DFT results

r2SCAN+SOC gives hole-type charge carriers in Zr2N2S [P-3m1] (remark: The undoped crystal's own electrons and holes change the coefficient by 10 μV/K or more up to 10¹⁸ per cm³ at 900 K, and the second set's often at heavier doping and lower temperature too. Those values hang on the gap, and on giving electrons and holes the same relaxation time. r2SCAN usually makes a gap too narrow. HSE06 gives these bands a gap of 1.42 eV) an absolute Seebeck coefficient S(T = 300 K) at doping level N = 1e+18 cm⁻³ of 400 uV/K, an absolute Seebeck coefficient S(T = 300 K) at doping level N = 1e+19 cm⁻³ of 211 uV/K, an absolute Seebeck coefficient S(T = 300 K) at doping level N = 1e+20 cm⁻³ of 72 uV/K and an absolute Seebeck coefficient S(T = 300 K) at doping level N = 1e+21 cm⁻³ of 27 uV/K.